First-principles data

## Pd<sub>7</sub>In [No. 139], interstitial Pd
DFT (r2SCAN) results
remark: with the framework broken
binding energy of one added Pd atom: -3.63 eV

## Sc4C3 [I-43d], interstitial Pd
DFT (r2SCAN) results
remark: with the framework broken
binding energy of one added Pd atom: -3.30 eV

## Zr2BN [Cmcm], interstitial Pd
DFT (r2SCAN) results
remark: with one B atom pushed out of its site, with the framework broken
binding energy of one added Pd atom: -3.22 eV

## MgB<sub>9</sub>N [No. 166], interstitial Pd
DFT (r2SCAN) results
binding energy of one added Pd atom: -3.76 eV
volume that one added Pd atom takes up: 14.4 Å³
change of the cell's net moment with one Pd atom added: 0.00 μB

## Ba3Zr2O7 [I4/mmm], interstitial Pd
DFT (r2SCAN) results
binding energy of one added Pd atom: -3.06 eV
volume that one added Pd atom takes up: 13.4 Å³
change of the cell's net moment with one Pd atom added: 0.00 μB

## Ni<sub>3</sub>B [No. 62], interstitial Pd
DFT (r2SCAN) results
remark: with one Ni atom pushed out of its site, with the framework broken
binding energy of one added Pd atom: -2.95 eV

## TiNb<sub>3</sub>Sn<sub>2</sub>C<sub>2</sub> [No. 156], interstitial Pd
DFT (r2SCAN) results
binding energy of one added Pd atom: -2.47 eV
volume that one added Pd atom takes up: 20.3 Å³
change of the cell's net moment with one Pd atom added: 0.00 μB

## MgHg<sub>3</sub>Te<sub>4</sub> [No. 215], interstitial Pd
r²SCAN+rVV10 results
binding energy of one added Pd atom: -0.62 eV
volume that one added Pd atom takes up: -2.5 Å³
change of the cell's net moment with one Pd atom added: 0.00 μB

## AlN, interstitial Pd
DFT (r2SCAN) results
remark: with the framework broken
binding energy of one added Pd atom: -6.43 eV

## Sc<sub>2</sub>Ti<sub>2</sub>N<sub>3</sub> [No. 12], interstitial Pd
DFT (r2SCAN) results
binding energy of one added Pd atom: -2.76 eV
volume that one added Pd atom takes up: 16.7 Å³
change of the cell's net moment with one Pd atom added: 0.00 μB